Relaxed structures from a DFT study of an O vacancy near the interface of Al2O3 on In0.5Ga0.5As(110)

They can include metastable forms and reference structures, such as a clean host or a free molecule. Learned potentials proposed many of the starting structures, and made any amorphous part.

A periodic cell (Al60As54Ga30H4In24O89, charge +2), relaxed in HSE06:
261
Lattice="11.849 0 0 0 12.4576 0 0.4713 -0.3127 30.4117" pbc="T T T"
As 7.397 8.208 0.114
As 1.919 3.98 0.282
As 1.597 12.253 0.284
As 7.876 4.07 0.386
As 1.774 7.969 0.369
Ga 3.381 6.021 0.541
Ga 9.119 1.833 0.561
Ga 8.9 6.386 0.611
Ga 8.932 10.037 0.66
Ga 2.865 10.211 0.667
Ga 2.886 1.788 0.824
As 7.749 12.245 0.804
H 8.556 12.268 2.09
In 0.19 4.008 2.364
In 6.155 8.119 2.438
In 6.203 4.005 2.469
As 10.424 6.074 2.506
In 0.198 8.1 2.523
As 4.426 10.103 2.548
In 0.203 12.218 2.519
As 10.513 1.892 2.562
As 4.515 1.973 2.607
As 4.577 6.039 2.638
As 10.438 10.15 2.591
In 5.874 12.245 2.697
As 1.712 3.998 4.525
Ga 9.035 1.882 4.626
As 7.688 3.959 4.605
Ga 9.033 6.052 4.626
As 1.758 8.1 4.602
As 7.657 8.123 4.579
As 1.747 12.276 4.622
Ga 3.082 1.927 4.674
Ga 3.14 6.033 4.656
Ga 3.086 10.189 4.67
Ga 9.019 10.191 4.656
As 7.621 12.264 4.658
In 0.12 3.971 6.642
As 4.446 1.907 6.73
As 10.388 1.883 6.687
In 6.065 3.966 6.693
As 4.469 6.037 6.713
As 10.382 6.047 6.685
In 0.119 8.124 6.669
In 6.06 8.116 6.685
As 4.471 10.197 6.707
As 10.385 10.207 6.699
In 0.137 12.275 6.707
In 6.047 12.289 6.768
As 1.679 3.98 8.748
As 1.697 8.131 8.741
Ga 3.047 1.911 8.807
Ga 9.012 1.898 8.78
As 7.646 3.969 8.768
Ga 3.057 6.051 8.761
Ga 9.005 6.051 8.776
As 7.645 8.129 8.763
Ga 3.071 10.203 8.779
Ga 9.001 10.214 8.775
As 1.703 12.278 8.789
As 7.635 12.29 8.827
In 6.017 3.962 10.835
As 4.451 6.052 10.787
In 6.036 8.127 10.848
In 11.943 8.147 10.827
As 4.456 10.205 10.825
As 10.334 10.217 10.846
As 4.407 1.906 10.876
As 10.351 1.898 10.86
In 11.95 3.971 10.865
As 10.358 6.053 10.85
In 6.007 12.306 10.9
In 11.956 12.28 10.883
Ga 3.091 6.072 12.841
Ga 8.938 1.899 12.921
As 1.739 3.993 12.918
As 7.55 3.973 12.943
Ga 8.919 6.04 12.89
As 1.73 8.149 12.861
Ga 3.135 10.21 12.925
Ga 8.874 10.257 12.867
As 1.735 12.26 12.944
As 7.518 -0.135 13.021
Ga 3.078 1.897 12.996
As 7.574 8.125 12.958
In 11.828 8.158 14.799
As 10.455 1.941 14.881
As 10.333 6.035 14.905
As 10.261 10.207 14.862
In 11.865 12.242 14.917
In 5.932 3.997 15.038
In 12.001 4.017 14.993
As 4.333 6.083 14.965
As 4.49 10.244 15.025
As 4.421 1.891 15.132
In 5.995 8.117 15.081
In 6.185 -0.125 15.352
Ga 2.541 6.348 16.676
Ga 2.762 9.941 16.761
As 7.842 3.862 16.872
Ga 2.794 1.941 17.014
Ga 8.959 6.051 16.954
Ga 8.984 10.234 16.975
As 1.648 12.21 16.992
Ga 9.405 1.835 17.098
As 1.068 8.209 17.087
As 7.57 8.093 17.215
As 1.432 4.146 17.29
As 7.816 -0.063 17.444
H 7.091 3.868 18.177
O 3.601 6.7 18.237
H 3.496 9.509 18.221
O 10.65 2.706 18.337
O 10.374 9.963 18.406
O 9.924 5.544 18.734
O 3.422 1.498 18.918
Al 11.171 4.309 18.864
O 5.11 4.149 19.127
O 10.412 0.421 19.185
Al 2.129 0.18 19.32
Al 3.954 5.418 19.349
Al 11.03 11.338 19.285
Al 3.881 8.044 19.372
O 5.29 9.132 19.591
Al 7.075 8.516 19.69
O 8.094 9.933 19.844
Al 11.105 1.821 19.917
Al 4.097 2.777 19.943
O 8.786 7.703 19.868
Al 9.751 9.15 19.867
O 0.83 11.209 19.85
O 2.884 4.193 20.079
O 6.321 11.646 20.147
O 1.091 1.429 20.235
Al 9.035 6.062 20.178
O 3.275 11.33 20.229
Al 6.315 4.084 20.431
O 0.842 5.866 20.428
O 4.623 6.686 20.408
O 2.325 8.456 20.352
Al 4.932 10.667 20.386
O 5.957 2.366 20.462
O 7.404 5.447 20.51
O 10.845 3.637 20.59
Al 1.98 10.178 20.613
Al 6.306 0.742 20.859
O 10.14 10.764 20.878
Al 8.113 11.267 20.914
Al 0.888 7.486 20.978
O 11.19 8.442 20.966
O 8.037 0.589 21.214
Al 1.823 4.772 21.335
O 6.77 8.051 21.49
Al 5.936 6.461 21.602
O 10.694 1.332 21.744
Al 1.88 1.951 21.703
O 3.565 2.333 21.665
O 9.882 5.974 21.793
O 5.505 4.631 21.91
O 5.111 0.462 22.078
Al 10.147 4.224 22.124
Al 11.241 10.113 22.113
O 4.979 10.215 22.128
O 1.23 9.996 22.219
Al 9.03 1.478 22.27
O 1.159 3.42 22.352
O 8.66 3.199 22.55
O 2.795 5.494 22.607
Al 6.505 9.383 22.643
O 7.772 10.654 22.574
Al 10.651 7.408 22.742
O 0.604 7.111 22.801
O 1.513 0.72 22.947
Al 4.769 2.024 23.023
Al 11.583 0.603 23.064
O 5.19 6.675 23.202
Al 4.66 11.626 23.221
Al 4.423 5.072 23.324
O 10.476 9.076 23.315
O 11.183 11.433 23.427
O 10.884 4.228 23.732
O 9.046 0.623 23.83
Al 1.938 9.639 23.806
O 6.394 1.981 23.877
Al 2.005 6.452 23.874
O 2.804 8.131 23.923
Al 7.542 3.307 24.078
Al 0.693 3.439 24.092
O 4.294 3.499 24.094
O 4.009 0.806 24.206
O 6.097 8.796 24.238
O 3.217 10.843 24.156
O 6.11 11.718 24.193
Al 7.874 11.666 24.227
O 11.466 1.813 24.36
O 10.082 6.875 24.416
Al 4.482 7.705 24.425
Al 2.271 0.915 24.55
O 6.882 4.758 24.651
Al 10.738 10.222 24.713
O 0.953 5.245 24.828
Al 11.07 5.515 24.899
O 2.043 2.597 25.002
O 3.545 6.056 24.974
O 0.69 9.754 25.034
O 8.907 10.478 25.047
Al 9.864 1.594 25.092
Al 5.761 0.66 25.301
O 8.824 2.996 25.31
Al 3.69 3.054 25.694
O 7.462 0.333 25.911
Al 6.519 8.538 25.927
Al 3.254 11.164 25.919
O 2.069 0.027 26.045
O 7.525 7.047 26.022
Al 9.274 7.1 26.009
O 4.783 8.217 26.164
Al 6.812 5.366 26.259
O 4.918 1.914 26.376
O 4.833 11.613 26.383
O 10.333 5.712 26.527
O 10.785 10.37 26.547
Al 3.714 5.773 26.727
O 10.164 1.493 26.784
Al 8.932 10.164 26.81
O 2.534 9.865 26.876
Al 0.684 9.965 26.878
O 3.027 4.106 27.014
O 5.338 5.541 27.041
O 7.079 9.859 26.955
Al 8.938 3.111 27.089
O 9.44 8.397 27.176
O 7.724 4.387 27.457
Al 3.738 8.697 27.517
Al 7.807 0.374 27.63
O 2.911 7.099 27.642
Al 5.709 10.825 27.714
Al 1.762 0.449 27.836
O 12.235 8.351 27.828
O 0.975 2.139 27.942
O 8.996 11.565 27.946
O 0.534 11.581 27.956
Al 4.938 1.318 28.109
O 8.008 2.025 28.14
Al 11.089 1.967 28.18
O 10.387 3.611 28.156
O 0.848 5.299 28.225
Al 10.916 5.286 28.157
Al 1.843 3.723 28.301
O 6.218 -0.042 28.352
O 3.338 0.791 28.399
Al 1.395 7.042 28.559
Al 10.581 8.331 28.551
O 4.704 9.682 28.553
Al 10.689 11.545 28.629
Al 6.976 3.37 28.822
O 5.446 2.671 29.035
O 10.549 6.649 29.197
O 10.673 0.782 29.4
O 10.503 9.893 29.407
H 4.798 5.775 29.71

A periodic cell (Al60As54Ga30H4In24O89, charge +2), relaxed in HSE06:
261
Lattice="11.849 0 0 0 12.4576 0 0.4713 -0.3127 30.4117" pbc="T T T"
As 7.412 8.219 0.139
Ga 3.109 10.193 0.242
As 1.739 12.293 0.166
As 1.972 4.003 0.265
As 1.82 8.001 0.293
As 7.87 4.111 0.428
Ga 3.417 6.057 0.516
Ga 9.115 1.88 0.601
Ga 8.928 6.408 0.637
Ga 8.938 10.036 0.704
Ga 2.988 1.84 0.784
As 7.765 12.266 0.796
H 8.576 12.294 2.078
In 0.231 4.029 2.345
As 4.42 10.132 2.39
In 0.282 12.235 2.392
In 6.213 4.042 2.507
As 10.479 6.107 2.504
In 0.267 8.136 2.462
In 6.155 8.162 2.452
As 10.566 1.902 2.551
As 4.56 1.986 2.614
As 4.587 6.072 2.635
As 10.495 10.181 2.58
In 5.895 12.236 2.688
As 1.738 4.017 4.517
As 1.771 12.295 4.549
Ga 9.075 1.895 4.616
As 7.735 3.981 4.61
Ga 3.163 6.054 4.649
Ga 9.078 6.078 4.617
As 1.786 8.122 4.57
As 7.696 8.148 4.565
Ga 3.114 10.21 4.561
Ga 9.064 10.216 4.646
As 7.653 12.28 4.644
Ga 3.106 1.945 4.657
In 0.143 3.988 6.632
In 0.152 8.146 6.643
As 4.488 10.217 6.633
As 4.473 1.924 6.715
As 10.417 1.895 6.684
In 6.096 3.983 6.688
As 4.5 6.056 6.702
As 10.413 6.07 6.684
In 6.087 8.142 6.664
As 10.417 10.226 6.692
In 0.173 12.291 6.656
In 6.071 12.302 6.749
As 1.701 3.995 8.74
Ga 3.085 6.064 8.748
As 1.726 8.146 8.72
Ga 3.099 10.219 8.73
Ga 3.072 1.927 8.79
Ga 9.035 1.909 8.779
As 7.67 3.983 8.77
Ga 9.027 6.069 8.772
As 7.664 8.147 8.751
Ga 9.023 10.23 8.762
As 1.729 12.293 8.752
As 7.653 12.303 8.815
In 6.038 3.972 10.836
As 4.469 6.061 10.782
In 6.051 8.14 10.834
In 11.967 8.159 10.806
As 4.471 10.218 10.797
As 10.356 10.23 10.831
As 4.423 1.919 10.868
As 10.37 1.907 10.865
In 11.968 3.982 10.857
As 10.377 6.066 10.851
In 6.024 12.319 10.89
In 11.98 12.292 10.852
Ga 3.102 6.076 12.834
Ga 8.888 10.267 12.847
Ga 8.959 1.906 12.938
As 1.744 4.001 12.922
As 7.57 3.98 12.95
Ga 8.937 6.047 12.895
As 7.591 8.133 12.946
As 1.74 8.154 12.851
Ga 3.146 10.218 12.902
As 1.745 12.269 12.928
As 7.532 -0.125 13.016
Ga 3.089 1.909 12.986
In 11.826 8.163 14.783
As 10.259 10.212 14.848
As 10.463 1.946 14.92
As 10.334 6.038 14.93
In 11.871 12.244 14.904
In 12.01 4.024 15.006
As 4.347 6.081 14.959
As 4.503 10.244 15.006
As 4.433 1.905 15.124
In 5.959 4.003 15.05
In 6.004 8.114 15.062
In 6.184 -0.115 15.339
Ga 2.547 6.346 16.658
Ga 2.778 9.935 16.744
As 7.852 3.852 16.915
Ga 8.957 10.239 16.947
Ga 2.802 1.947 17.002
Ga 8.963 6.04 16.993
As 1.675 12.209 16.96
As 1.074 8.211 17.064
Ga 9.444 1.83 17.165
As 7.559 8.081 17.215
As 1.445 4.151 17.306
As 7.807 -0.057 17.438
H 7.083 3.874 18.213
O 3.567 6.699 18.243
H 3.504 9.504 18.21
O 10.664 2.766 18.406
O 10.341 9.971 18.36
O 9.921 5.55 18.816
O 3.397 1.49 18.912
Al 11.218 4.364 18.973
O 10.426 0.442 19.111
O 5.038 4.147 19.134
Al 10.997 11.338 19.249
Al 2.106 0.16 19.295
Al 3.875 5.411 19.363
Al 3.85 8.042 19.378
Al 7.039 8.506 19.683
O 5.244 9.14 19.651
Al 9.722 9.142 19.812
O 8.055 9.926 19.772
O 0.8 11.195 19.798
Al 11.106 1.816 19.923
Al 4.034 2.771 19.949
O 8.756 7.695 19.919
O 1.072 1.388 20.234
O 2.835 4.191 20.151
Al 9.002 6.052 20.245
O 3.234 11.323 20.249
O 6.272 11.651 20.154
O 2.286 8.436 20.336
Al 6.24 4.098 20.439
O 0.759 5.807 20.441
O 4.575 6.672 20.411
Al 4.887 10.676 20.447
O 5.911 2.379 20.475
O 7.359 5.438 20.559
Al 1.927 10.159 20.586
O 10.89 3.636 20.677
Al 6.289 0.758 20.846
O 11.214 8.524 20.831
O 10.079 10.78 20.837
Al 8.078 11.274 20.822
Al 0.823 7.469 20.924
O 8.025 0.607 21.159
Al 1.755 4.742 21.411
O 6.727 8.03 21.474
Al 5.887 6.446 21.6
O 10.66 1.281 21.716
Al 1.837 1.867 21.719
O 3.517 2.256 21.652
O 5.428 4.623 21.938
O 9.874 5.959 21.87
Al 11.192 10.046 22.043
O 5.194 0.495 22.154
Al 9.004 1.496 22.244
Al 10.255 4.239 22.224
O 1.196 10.024 22.201
O 4.963 10.277 22.214
O 1.116 3.324 22.391
O 7.709 10.593 22.482
O 8.758 3.235 22.613
Al 6.435 9.323 22.626
O 2.689 5.507 22.683
O 0.571 7.165 22.742
Al 10.623 7.33 22.861
O 1.384 0.69 22.999
Al 4.737 2.077 23.003
Al 11.445 0.504 23.075
O 5.154 6.721 23.177
O 10.403 9.016 23.256
Al 4.705 11.705 23.342
Al 4.348 5.124 23.378
O 11.076 11.335 23.39
O 8.933 0.529 23.731
O 6.435 2.126 23.84
Al 1.929 9.695 23.777
O 11.094 4.303 23.864
Al 1.963 6.598 23.911
O 2.843 8.215 23.921
Al 7.909 11.498 24.021
Al 0.517 3.031 24.062
Al 7.603 3.447 24.075
O 4.221 3.506 24.094
O 3.986 0.871 24.184
O 3.152 10.957 24.182
O 6.1 8.823 24.269
O 6.204 11.852 24.317
O 11.193 1.679 24.368
O 10.055 6.849 24.515
Al 4.491 7.718 24.462
Al 2.269 0.751 24.557
O 6.872 4.846 24.665
Al 10.71 10.127 24.679
O 1.938 2.465 25.007
O 3.627 6.086 24.956
O 0.681 9.742 25.004
O 8.84 10.414 25.042
Al 11.185 5.609 25.075
Al 6.109 0.954 25.209
Al 9.504 1.4 25.212
O 0.989 5.907 25.181
O 8.798 3.029 25.335
Al 3.634 2.936 25.657
O 7.736 0.632 25.956
Al 6.517 8.563 25.967
Al 3.2 11.086 25.993
O 2.038 -0.041 26.1
O 7.485 7.056 26.085
Al 9.234 7.058 26.104
O 4.792 8.242 26.225
O 5.025 1.901 26.318
Al 6.769 5.375 26.307
O 10.743 10.265 26.478
O 4.788 11.29 26.459
O 10.282 5.681 26.631
Al 3.675 5.715 26.694
O 10.125 1.521 26.833
Al 8.937 10.127 26.836
O 2.466 9.784 26.936
Al 0.626 9.906 26.875
O 2.992 4.03 26.953
Al 8.95 3.134 27.133
O 5.291 5.497 27.085
O 7.087 9.83 27.056
O 9.402 8.362 27.263
O 7.703 4.39 27.485
O 2.913 7.049 27.632
Al 3.709 8.661 27.565
Al 7.886 0.413 27.714
O 12.187 8.303 27.843
Al 5.702 10.761 27.804
Al 1.746 0.389 27.922
O 0.963 2.098 27.984
O 0.464 11.528 27.956
O 9.034 11.55 27.952
Al 4.982 1.314 28.054
Al 11.079 1.95 28.214
O 10.385 3.594 28.236
Al 10.916 5.259 28.238
O 6.25 -0.058 28.284
O 3.37 0.829 28.26
O 8.04 2.057 28.25
Al 1.846 3.674 28.296
O 0.845 5.251 28.255
Al 1.387 7 28.523
Al 10.563 8.298 28.618
Al 10.684 11.541 28.737
O 4.621 9.652 28.753
Al 6.971 3.39 28.87
O 5.454 2.64 29.035
O 10.557 6.62 29.283
O 10.674 0.777 29.452
O 10.509 9.876 29.451
H 4.89 5.782 29.728

A periodic cell (Al60As54Ga30H4In24O89, charge +1, net moment 1 μB), relaxed in HSE06:
261
Lattice="11.849 0 0 0 12.4576 0 0.4713 -0.3127 30.4117" pbc="T T T"
As 1.909 4.147 0.192
As 1.673 8.237 0.168
As 7.386 8.255 0.157
As 1.675 12.409 0.283
As 7.853 4.124 0.42
Ga 3.264 6.337 0.474
Ga 9.094 1.876 0.601
Ga 8.918 6.442 0.626
Ga 8.979 10.01 0.704
Ga 2.917 1.991 0.803
Ga 2.817 10.287 0.782
As 7.777 12.256 0.81
H 8.606 12.277 2.082
In 0.207 4.126 2.312
In 0.327 8.223 2.43
In 6.175 4.161 2.485
As 10.476 6.215 2.512
In 6.132 8.224 2.465
In 0.219 12.343 2.481
As 10.528 2.008 2.57
As 4.526 2.108 2.615
As 4.514 6.174 2.584
As 10.495 10.234 2.612
As 4.461 10.253 2.591
In 5.903 12.384 2.698
As 1.726 4.116 4.5
Ga 9.051 2.021 4.625
As 7.704 4.103 4.602
Ga 3.156 6.16 4.641
Ga 9.081 6.18 4.618
As 1.773 8.22 4.608
As 7.685 8.241 4.578
Ga 9.049 10.312 4.646
As 1.763 12.39 4.604
Ga 3.093 2.044 4.671
Ga 3.113 10.303 4.676
As 7.655 12.399 4.656
In 0.153 4.096 6.626
In 0.159 -0.053 6.685
As 4.475 2.031 6.726
As 10.411 2.016 6.688
In 6.096 4.093 6.695
As 4.492 6.157 6.705
As 10.41 6.168 6.697
In 0.145 8.246 6.667
In 6.09 8.232 6.677
As 4.506 10.319 6.703
As 10.41 10.331 6.698
In 6.078 -0.043 6.759
As 1.715 4.101 8.74
As 1.726 8.254 8.747
As 1.736 -0.054 8.768
As 7.668 -0.044 8.822
Ga 3.089 2.034 8.805
Ga 9.043 2.025 8.78
As 7.671 4.092 8.782
Ga 3.09 6.174 8.754
Ga 9.039 6.17 8.787
As 7.676 8.246 8.76
Ga 3.104 10.325 8.751
Ga 9.031 10.334 8.766
As 4.473 6.168 10.797
In 6.068 8.236 10.838
In 11.985 8.262 10.842
As 4.497 10.325 10.781
As 10.375 10.333 10.832
In 11.988 -0.052 10.857
In 6.049 -0.03 10.897
As 4.446 2.029 10.888
As 10.39 2.026 10.859
In 6.059 4.091 10.86
In 11.994 4.092 10.859
As 10.399 6.17 10.867
Ga 8.92 10.357 12.847
As 1.752 -0.085 12.926
Ga 8.985 2.034 12.923
As 1.766 4.098 12.93
Ga 3.113 6.182 12.855
Ga 9.001 6.175 12.935
As 7.614 8.232 12.946
As 1.759 8.265 12.889
Ga 3.165 10.329 12.851
As 7.59 -0.008 13.002
Ga 3.11 2.003 13.004
As 7.608 4.112 12.971
In 11.85 -0.109 14.877
As 10.46 2.059 14.917
In 11.954 8.33 14.927
As 10.272 10.293 14.862
As 4.582 10.396 14.868
In 12.039 4.114 15.015
As 4.37 6.17 14.974
As 10.432 6.184 14.978
In 6 8.219 15.037
As 4.444 1.994 15.148
In 5.977 4.086 15.057
In 6.236 -0.003 15.303
Ga 2.604 6.459 16.702
Ga 3.029 10.309 16.737
As 1.61 -0.096 16.929
As 7.867 3.892 16.924
Ga 8.935 10.275 16.94
Ga 2.79 2.028 17.026
Ga 8.991 6.067 16.978
As 1.377 8.493 17.14
Ga 9.477 1.859 17.178
As 7.557 8.099 17.178
As 1.464 4.252 17.322
As 7.813 -0.001 17.437
H 3.983 10.422 18.004
H 7.092 3.987 18.218
O 3.58 6.631 18.343
O 10.315 9.954 18.327
O 10.723 2.746 18.409
O 9.928 5.518 18.831
O 3.379 1.447 18.918
Al 11.243 4.352 19.001
O 10.422 0.42 19.121
O 4.984 4.055 19.168
Al 10.97 11.306 19.243
Al 2.084 0.131 19.296
Al 3.792 5.276 19.412
Al 3.847 7.838 19.593
Al 7.018 8.432 19.64
O 5.15 9.015 19.605
O 8.026 9.858 19.728
Al 9.713 9.085 19.766
O 0.782 11.154 19.754
Al 11.122 1.78 19.946
O 8.736 7.641 19.887
Al 4.011 2.672 20.01
O 6.249 11.563 20.101
O 2.775 4.074 20.232
Al 8.979 6.004 20.243
O 1.075 1.344 20.277
O 3.189 11.277 20.267
Al 6.221 4.001 20.442
O 2.291 8.37 20.372
Al 4.84 10.604 20.35
O 5.911 2.286 20.453
O 0.749 5.733 20.467
O 4.508 6.489 20.541
O 7.332 5.363 20.562
Al 1.885 10.106 20.563
O 10.892 3.589 20.684
O 11.249 8.501 20.739
Al 6.283 0.663 20.81
O 10.051 10.707 20.805
Al 8.075 11.188 20.799
Al 0.794 7.401 20.943
O 8.014 0.51 21.15
O 6.677 7.935 21.422
Al 1.675 4.629 21.49
Al 5.913 6.313 21.636
O 10.654 1.217 21.722
O 3.517 2.158 21.705
Al 1.826 1.793 21.792
O 9.823 5.915 21.862
O 5.433 4.49 21.964
Al 11.17 9.953 22.009
O 5.193 0.407 22.116
O 4.953 10.178 22.126
Al 8.993 1.402 22.244
Al 10.193 4.178 22.208
O 1.178 9.95 22.179
O 7.725 10.483 22.436
O 1.101 3.218 22.502
O 8.718 3.135 22.611
Al 6.426 9.248 22.573
O 2.621 5.417 22.751
O 0.556 7.078 22.763
O 1.396 0.545 23.006
Al 4.769 1.969 23.036
Al 10.606 7.182 22.959
Al 11.451 0.44 23.083
O 5.168 6.583 23.206
O 10.406 8.899 23.221
O 11.043 11.256 23.33
Al 4.717 11.593 23.266
Al 4.311 5.011 23.38
O 8.927 0.435 23.73
O 11.08 4.348 23.743
Al 1.947 9.643 23.742
O 6.412 1.966 23.904
Al 1.953 6.588 23.937
O 2.862 8.154 23.872
Al 7.919 11.394 23.985
Al 7.567 3.293 24.11
O 4.233 3.41 24.114
O 4.033 0.736 24.197
O 6.102 8.727 24.209
O 3.201 10.854 24.158
O 6.215 11.69 24.225
Al 0.466 3.029 24.267
O 11.177 1.592 24.391
Al 4.502 7.64 24.433
Al 2.296 0.644 24.544
O 10.093 6.719 24.586
Al 10.705 10.055 24.628
O 6.904 4.741 24.669
O 0.682 9.687 24.94
O 1.995 2.317 25.031
O 3.578 5.997 24.955
O 8.856 10.299 24.985
Al 9.497 1.285 25.222
Al 11.195 5.386 25.189
Al 5.977 0.688 25.281
O 8.788 2.905 25.352
O 0.893 6.321 25.413
Al 3.643 2.825 25.669
Al 6.527 8.489 25.921
O 7.69 0.465 25.966
Al 3.295 11.029 25.97
O 2.061 -0.162 26.082
O 7.514 6.998 26.067
Al 9.259 7.021 26.133
O 4.796 8.157 26.158
Al 6.843 5.3 26.296
O 5 1.816 26.36
O 10.761 10.293 26.414
O 4.886 11.47 26.36
Al 3.791 5.614 26.682
O 10.229 5.634 26.715
O 2.505 9.715 26.846
Al 0.646 9.917 26.788
Al 8.96 10.082 26.797
O 10.102 1.412 26.858
O 3.028 3.978 26.931
O 7.111 9.801 26.939
Al 8.958 3.023 27.147
O 5.383 5.453 27.109
Al 1.17 6.74 27.159
O 9.432 8.345 27.269
O 7.729 4.297 27.487
O 2.878 6.944 27.465
Al 3.708 8.564 27.543
O 12.145 8.218 27.572
Al 7.893 0.32 27.725
Al 5.731 10.718 27.709
Al 1.763 0.319 27.88
O 0.979 2.017 27.956
O 0.75 5.163 27.964
O 0.5 11.458 27.96
O 9.052 11.458 27.974
Al 4.981 1.216 28.091
Al 11.094 1.862 28.213
Al 1.788 3.649 28.199
O 6.267 -0.138 28.319
O 3.378 0.68 28.299
O 8.027 1.968 28.264
O 10.368 3.486 28.294
Al 10.85 5.165 28.304
O 4.715 9.572 28.515
Al 10.652 8.224 28.593
Al 10.711 11.468 28.746
Al 6.965 3.312 28.866
O 5.443 2.565 29.056
O 10.517 6.564 29.304
O 10.589 9.792 29.449
O 10.694 0.702 29.465
H 4.775 5.979 29.711
